DFT results

Crystal, Space group, Case, Theory, Volume per atom [Å3/atom]
RhTi3, "Pm-3n, #223", -, hybrid DFT (HSE06), 15.5
ZnNiRuZr, "Pmmm, #47", -, DFT (LDA), 13.8
HfV3P2, I4mm, -, MACE-MPA-0 (machine-learned potential), 13.8
GaAuTa2, "Cmm2, #35", -, DFT (PBEsol), 16.8
AlGaZnS3O, "P1, #1", -, DFT (PBEsol), 18.4
Pb3Nb2O8, R-3m, -, r2SCAN+rVV10, 15.9
Ga3SbAs2, I-4m2, -, DFT (LDA), 24.0
AlGa5Sb5As, "P3m1, #156", -, DFT (r2SCAN), 27.8
ZnHg3CdTe5, "Imm2, #44", under 2 GPa, DFT (PBEsol), 31.7
Au2Rb5CsBr4, "C2/m, #12", -, PET-OMAD-S (machine-learned potential), 41.3
MgHg4S5, "R3m, #160", -, DFT (r2SCAN), 25.3
ZnAg2SiSe2S2, "C2, #5", -, DFT (PBEsol), 21.7
Ni3Nb2Mg, "P4/mmm, #123", under biaxial strain of +0.8% in the (001) plane, HSEsol, 13.6
ScGaAlN3, I4mm, at 4 GPa, PET-OMAD-S (machine-learned potential), 9.6
Ca2CdPd2, C2/m, -, r2SCAN+D3(BJ), 22.1
VNb2HfN4, "P3m1, #156", -, hybrid DFT (HSE06), 10.2